Formula & System & Functional & Remark & Closest Cl–Ta contact distance to the surface [Å] & d_max(Cl–Ta) to the surface [Å] & Height along the surface normal, measured from the adsorbate-free slab's topmost heavy atom [Å] \\
\hline
clean Ta(110) & Cl atom (bonded to 4 Ta of the surface; one of 2 alike) of the adsorbed product of the step TiCl3* → TiCl2* + Cl* (earlier: TiCl4 dissociates at its bond to Cl), adsorbed at an areal density of 0.81/nm² & r²SCAN+rVV10 & may be in another magnetic state; the product may have lower forms & 2.53 & 3.09 & 1.9 \\